Ca migration by the vacancy mechanism in CuAl2 (space group I4/mcm) (on Al's site, paired with a vacancy of Al) was studied in r²SCAN, where its m_Ca, lowest-energy state equals 0 μ_B, its relaxation volume Ω_rel of the lowest-energy state equals 2.6 Å³, its closest Ca-Al contact in the lowest-energy structure equals 2.92 Å and its closest Ca-Cu contact in the lowest-energy structure equals 3.20 Å.